Mg2CaZnO4 (space group Pmm2) was studied in rigid-ion Morse (force field) (remark: doubtful: the cell and its end members may not have kept one structure), where its energy of mixing from MgZnO2 and MgCaO2 in the Pmmn structure equals 62.49 meV/atom.